According to HSE06 on r2SCAN geometries, an O atom (neighbours Ga at 1.79 Å (which has 3 O), Zn at 1.93 Å (5 O), Zn at 2.06 Å (6 O); 2.81 Å from the defect) at an O vacancy (charge +1; the missing O was bonded to 1 In, 1 Ga and 2 Zn; nearest metals Ga at 1.9 Å, Zn at 2.2 Å, Zn at 2.3 Å, In at 2.4 Å and Zn at 3.3 Å) in amorphous InGaZnO4 (remark: a learned potential made the glass; it may ionize in a larger cell; this form is never the stable one in HSE06) has a s-projected atomic spin population (PAW sphere) of 0.005 electrons and a spin-up minus spin-down p occupancy of the atom's PAW sphere of 0.044 electrons.